Simulation summary

According to PBE+D3(BJ), the GaP(112̄0) surface (space group R3̄m, #166) (5.8 Å film) has a conduction band minimum below the vacuum level of 4.76 eV. When GaP (zincblende, F-43m) is measured, the electron affinity is 3.8 eV (298 K).

At the PET-OMat-S (machine-learned potential) level, Sc₆AlIn₃N₁₀ (space group Amm2, #38) shows a V/N of 11.8 Å³ per atom.